Simulation summary

Compound  Case  Method  Remark  Result
a free-standing (100) film of 4 cation layers cut from polar orthorhombic (Pca21) ZrO2  polar axis c, with 2 × (O replaced by 2 F) on each face per 26 Å² cell  one-shot HSE06 on r²SCAN+rVV10 orbitals and geometries  not checked against measurements; the k-mesh can miss a band edge  two-surface average ionization energy (IE) 10.33 eV; χ (mean of both faces) 4.46 eV; calculated E_gap (counting any surface states) 5.9 eV
unsupported 6-cation-layer Hf0.5Zr0.5O2 (100) slab cleaved from the monoclinic P21/c phase  clean (2×1) slab, Hf planes alternating with Zr planes  r²SCAN+rVV10  the same calculation in HSE06 missed its lab check; the k-mesh can miss a band edge  average bulk-referenced IP of the two surfaces 7.83 eV